Simulation summary

Ba2FeNbO6 in P63/mmc, No. 194, T = 600 K | r²SCAN+U | cubic force at classical thermal amplitudes (% of harmonic): 20 | percent 4-phonon contribution to τ⁻¹ of heat-carrying phonons: 13 | percentage contribution of tunneling to thermal conductivity: 44
scheelite-type ErVO4, T = 600 K | DFT (r2SCAN) | cubic force at classical thermal amplitudes (% of harmonic): 20 | percent 4-phonon contribution to τ⁻¹ of heat-carrying phonons: 7 | percentage contribution of tunneling to thermal conductivity: 16
PdGeSeS2 in C2/m, at 300 K | r²SCAN+rVV10 | cubic force at classical thermal amplitudes (% of harmonic): 17 | percent 4-phonon contribution to τ⁻¹ of heat-carrying phonons: 10 | percentage contribution of tunneling to thermal conductivity: 0.00
monoclinic Gd2W3O12, T = 300 K | DFT (r2SCAN) | cubic force at classical thermal amplitudes (% of harmonic): 14 | percent 4-phonon contribution to τ⁻¹ of heat-carrying phonons: 6 | percentage contribution of tunneling to thermal conductivity: 21